Formula; Symmetry; Case; experiment; Theory; Remark; Result
monoclinic AlGa2InAs3P; Cm; -; -; r2SCAN meta-GGA; -; volume per atom 23.5 Å³ per atom
ScInS2; P63/mmc; -; -; N12; -; θD from elastic constants 315.6 K
Sr2MnSnO6; I4/m; +2.4% biaxial strain in the (001) plane, other dimensions held; -; LDA+U; -; maximum atom-resolved spin moment 2.919 Bohr magnetons
orthorhombic VTi3Zr2O2; Imm2; uniaxial strain ∥ [010]: -3.6%; -; r2SCAN meta-GGA; without LO-TO splitting; ω_max(Γ) 551 1/cm
monoclinic HfLa2MgO6; C2/m; -; -; HSE06 hybrid DFT; -; computed band gap 5.75 eV
monoclinic CaSiGeO5; C2/c; -; -; DFT (PBEsol); -; formation energy -2.60 eV/atom
monoclinic ZnCsAs; C2/m; at 4 GPa; -; r2SCAN0; -; computed band gap 2.58 eV
cubic CdMgRb2F6; Fm-3m; -; -; SevenNet-l3i5 (machine-learned potential); -; lowest Γ-point phonon frequency excluding acoustic modes (imaginary reported as negative) 69.85 1/cm
trigonal ThNa2As2; P-3m1; -; -; mTASK; -; computed Eg^dir 2.610 eV
chalcopyrite SnZnAs2; -; -0.5% equibiaxial strain in (001); -; HSE06 hybrid DFT; -; perpendicular strain ε⊥ along the (001) normal 0.493 %
TaNiGa; P-6m2; -; -; DFT (PBEsol); -; formation energy -0.34 eV/atom
monoclinic Au4V; C2/m; -; Au4V (I4/m): saturation moment per atom = 0.2 μB (0 K, approximate value, ordered alloy); vdW-DF-C09; -; net magnetization 0.00 μB/atom